| crystal | space group | functional | remark | E_form [eV per atom] |
|---|---|---|---|---|
| tetragonal ordered Zr₀.₅Ti₁.₅Ta | P4/mmm, No. 123 | MS1 | - | 0.10 |
| rhombohedral AgBa₂Si | R3m, No. 160 | LDA | - | -0.32 |
| Zr6N2O | P-31m | LDA | - | -1.67 |
| orthorhombic AlZr₄Sc | Cmmm, No. 65 | r²SCAN | - | -0.16 |
| triclinic V₂Mn₃O₈ | P-1, No. 2 | HSE06 | - | -2.27 |
| tetragonal AuNbTiSc | P4mm, No. 99 | AM05 | doubtful: it includes the strain energy of another functional's geometry | -0.25 |
| stannite SnHgCu₂Se₄ | - | LDA | - | -0.25 |
| rhombohedral InHf₂N | R3m, No. 160 | AM05 | doubtful: it includes the strain energy of another functional's geometry | -1.18 |
| hexagonal Zr₄AsN₂S | P-6m2, No. 187 | mBEEF | doubtful: it includes the strain energy of another functional's geometry | -1.59 |
| AgNiAu3Sn | R3m | r²SCAN | - | 0.10 |
| orthorhombic TiLaC | Pmmn, No. 59 | SG4 | - | -0.43 |
| cubic Ag₃SeO₄F | P-43m, No. 215 | optPBE-vdW | - | -0.66 |